First-principles data

cubic O3SrTi (space group Pm-3m, #221), substitutional Br on the O site; r²SCAN with HSE06 band edges + a hydrogenic model with r²SCAN's band mass (remark: the host's gap is unsure; this method missed its lab check); transition level ε(0/+1) measured from the VBM: 3.33 eV; transition level ε(0/+1) measured down from the CBM: 0.00 eV
monoclinic Ga2O3, substitutional As on the O site, 4i lattice site, nearest-neighbour shell of 3 Ga atoms, mean separation 1.87 Å; r2SCAN meta-GGA (remark: this charge state isn't settled); Bader charge on As for defect charge state q = +7: 2.87 e
m-HfO2(-111) (bare, then O exchanged for 2 Br, 3.1/nm²), recoil ejection of Hf from the surface, Hf launched straight out along the surface normal, 5×Hf-O + 2×Hf-Br bonds, 2.43 Å under the highest atom, A = 1.31 nm², T = 0 K; r2SCAN meta-GGA (remark: not checked against measurements); frozen-geometry removal energy E_rem of neutral Hf: 23.29 eV
amorphous InZnO_x (In/Zn = 5/1), O atom (bonded to 3 In; to 4 In and 1 Zn without the defect; 1.53 Å from the defect) at interstitial H (charge -1; as a hydroxyl; nearest metals Zn at 2.2 Å, In at 2.4 Å, In at 2.5 Å, In at 2.7 Å and In at 3.1 Å); r2SCAN meta-GGA (remark: not checked against measurements; a learned potential made the glass; the structure isn't a minimum in HSE06; it may ionize in a larger cell; metals trap two of the electrons, and in HSE06 such forms are almost never as stable as charge +1; includes a lasting rearrangement of the glass; without the cell's charged background, about 0.2 eV higher per unit of positive charge; with the core hole its sign may differ); initial-state contribution to the O 1s binding energy shift from the average over O atoms in the defect-free film: 0.06 eV; initial-state oxygen 1s core-electron binding energy minus that of the same atom without the defect: -0.12 eV
individual Pd adatom on the (2×1) reconstruction of Ge(100) with all dimer atoms singly H-terminated; rev-vdW-DF2 (remark: the same calculation in r2SCAN+rVV10 missed its lab check on barriers; the adatom is metastable, as it's lower once it enters or rearranges the surface; it may sink or react before it hops); Ea for hopping along the fast-diffusion direction: 0.510 eV; surface migration energy by the hopping mechanism, second easiest direction: 0.776 eV
α-cristobalite SiO2(101) with 4.9 F per nm², then modified (O replaced by 2 F: 3.7 per nm²), recoil ejection of OSiF3 from the surface, single trajectory, recoil energy 13.1 eV, whole OSiF3 group kicked along the outward surface normal, 1 O–Si bond to the surface, group's O atom 2.54 Å below the topmost atom, 1.63 nm² cell, 0 K; r²SCAN molecular dynamics; local moment μ(OSiF3) (within atomic spheres, t = 134.38 fs): 0.52 μ_B
Rh(C2H4)2Cp adsorbed on Rh(100); optB88-vdW//rev-vdW-DF2 (remark: the same calculation in rev-vdW-DF2 missed its lab check on binding energies; an adsorbate's ring lies on the surface, and has nearly left its metal; some starts fell apart, so it may be short-lived); harmonic ΔG_ads at 200 °C, 10 Pa: -1.98 eV; harmonic ΔG_ads at 300 °C, 10 Pa: -1.69 eV; harmonic ΔG_ads at 400 °C, 10 Pa: -1.40 eV
Mo(110) (clean), gain peak (mostly the antisymmetric stretch of H bonded to Mo and Si) in the infrared difference spectrum (after less before, reacting groups only, field normal to the surface, 20 cm-1 line width) of the step SiH4 → SiH3* + H*, simulation cell of 1.1 nm²; r²SCAN+rVV10 (remark: such values missed their lab check in r2SCAN+rVV10; the product may have lower forms); ω_harm: 1042 cm⁻¹
amorphous InZnO_x (In/Zn = 1/2), Zn atom (neighbours O at 1.87, 2.00 and 2.03 Å; nearest metal Zn at 2.75 Å; 1.94 Å from the defect) with the most spin in its sphere at an O vacancy with one H 2.7 Å away (charge 0; as H on metal; the missing O was bonded to 1 In and 3 Zn; the metals nearest to the vacant site are Zn at 1.8 Å, Zn at 1.9 Å, Zn at 1.9 Å, In at 2.6 Å and In at 2.9 Å); LAK on r²SCAN geometries (remark: not checked against measurements; a learned potential made the glass; it may ionize in a larger cell; the isotropic part lacks core polarization; this form is never the stable one in HSE06); isotropic HFCC of ⁶⁷Zn: 307 MHz; ⁶⁷Zn hyperfine tensor eigenvalue closest to zero: 295 MHz; ⁶⁷Zn hyperfine coupling Ayy (intermediate-magnitude principal value): 297 MHz; largest-magnitude principal value of the ⁶⁷Zn hyperfine tensor: 329 MHz
single free-standing layer of hexagonal BN, one impact of a neutral 5 eV Cl atom, θ = 0°, impact point 0.1 Å from the uppermost B atom, impact parameter 0.10 Å to a top-level B and 1.38 Å to a top-level N, Ts = 0 K, depth positive below the highest host atom, negative above; r²SCAN molecular dynamics (remark: one trajectory, not a mean); slab kinetic energy at 118.5 fs: 2.07 eV; slab kinetic energy at 160.4 fs: 2.42 eV; slab kinetic energy at 202.4 fs: 2.73 eV
2H-MoSe2 (P63/mmc) substitutionally doped with fluorine to 6.7×10²⁰ cm⁻³ (2.08% of the selenium sites), no SOC, bulk layered, periodic neutral dopants at the undoped r2SCAN+rVV10 lattice constants, m site; LAK on r²SCAN+rVV10 geometries (remark: not checked against measurements; another form is close in energy, and other methods may prefer it); energy shift upon doping of the lowest majority-spin level of the split conduction band minimum: -0.041 eV; fraction of the majority-spin conduction-band-edge spectral weight in the lowest of its split levels: 35 %; energy shift upon doping of the second-lowest majority-spin level of the split conduction band minimum: 0.015 eV; majority-spin weight of the second-lowest level split from the CBM: 46 %
4H-CSi (space group P6_3mc, #186), substitutional B on the Si site neighboring substitutional Mg on the Si site, 4H polytype, charge -1, spin 1, on the quasi-cubic site of Si and the quasi-cubic site of Si, about C1 symmetry, nucleus: C with 1 B at 1.67 Å, 2 Si at 1.88 to 1.89 Å and 1 Mg at 2.16 Å, with the most spin; r²SCAN on HSE06 geometries (remark: the ground state is unsure); net spin within the atom's Voronoi cell: 0.565 electrons